a-WO3, reaction W-O + HBr → W-Br + H-O of one molecule with one W-O bond, site selected for a low-lying product state, W–O distance 1.76 Å, first shell of 5 O for the attacked W and 2 W for the leaving O, W–O–W = 126°; PBE0-D3(BJ) on r²SCAN+rVV10 geometries (remark: a learned potential made the glass; its cells are open ones, with large voids); calculated gap of the cell at Γ (before the molecule comes): 4.34 eV
a-Zr2Al2O7, reaction Zr-O + HBr → Zr-Br + H-O of one molecule with one Zr-O bond, d(Zr–O) = 2.17 Å, site selected for a low-lying TS and product, Zr attacked (7 O neighbours), O leaving (1 Al + 2 Zr, at 99° and 138° to the bond); r²SCAN+rVV10 (remark: a learned potential made the glass; the molecule falls apart with no barrier; the attacked bond doesn't fully break); calculated gap of the cell at Γ (in the product): 3.79 eV
a-SiOCN containing 11 at.% H (Si40O40N18C10H14 cell), reaction Si-C + HBr → Si-Br + H-C of one molecule with one Si-C bond, local environment of one typical 1.86 Å bond: 2 O, 1 N and 1 C around the attacked Si, 2 H and 2 Si around the departing C, with angles of 109°, 110° and 112° to the bond at the latter; r²SCAN+rVV10 (remark: the glass is a bond-switching model; the highest of 2 saddles; a higher saddle may lie on the way); calculated gap of the cell at Γ (at the transition state): 3.93 eV
amorphous GeS2, reaction S-S + H2 → S-H + H-S of one molecule with one S-S bond, at one 2.05 Å bond picked for a low transition state and as typical, with the attacked S bonded to 1 S and 1 Ge, and the leaving S to 1 S and 1 Ge at an angle of 100° to the bond; PBE0-D3(BJ) on r²SCAN+rVV10 geometries (remark: a learned potential made the glass); calculated gap of the cell at Γ (before the molecule comes): 3.29 eV; calculated gap of the cell at Γ (with the molecule beside it, before it reacts): 3.22 eV; calculated gap of the cell at Γ (at the transition state): 3.06 eV; calculated gap of the cell at Γ (in the product): 3.34 eV
amorphous SiC:H with a hydrogen content of 42 at.% (simulation cell Si40C44H60), reaction Si-Si + H2S → Si-SH + H-Si of one molecule with one Si-Si bond, at one 2.39 Å bond picked for a low product, with the attacked Si bonded to 2 C and 2 Si, and the leaving Si to 1 H, 2 C and 1 Si at angles of 98°, 116° and 116° to the bond; PBE0-D3(BJ) on r²SCAN+rVV10 geometries (remark: the glass is a bond-switching model); calculated gap of the cell at Γ (before the molecule comes): 4.35 eV; calculated gap of the cell at Γ (with the molecule beside it, before it reacts): 4.31 eV; calculated gap of the cell at Γ (at the transition state): 4.05 eV; calculated gap of the cell at Γ (in the product): 4.36 eV